First-principles data

Compound, Case, Functional, Remark, Adsorption energy E_ads (negative = bound) [eV], "Formation energy ΔEf with respect to solid aluminum and gaseous CH4, H2O and H2 [eV]"
Al(acac)(CH3)2 on the Mo(111) surface, acac: acetylacetonate, r2SCAN+rVV10//rev-vdW-DF2, the same calculation in rev-vdW-DF2 missed its lab check, -3.60, 1.77